Calculated properties

r2SCAN run on cadmium at the Σ9 (221)[1-10] symmetric tilt grain boundary in fcc aluminum, 1 solute atom per 0.96 nm² (remark: not checked against measurements) finished: E(solute at its as-cleaved free-surface site) − E(solute on a substitutional site in bulk Al) = -0.67 eV
r2SCAN run on Sc at the coincidence interface of Al(111) with Ti-terminated TiN(111), one solute atom per 0.90 nm², matched at 13:12 surface cells, rotated by 16.1°, TiN strained by -1.7% and -1.7% (remark: not checked against measurements; an idealized interface, with no sites tried inside the TiN; the fracture surfaces are metastable; the conductor would break within itself first) finished: free-surface segregation energy of a solute from a substitutional site in bulk Al to the TiN fracture surface (negative if bound) = 0.97 eV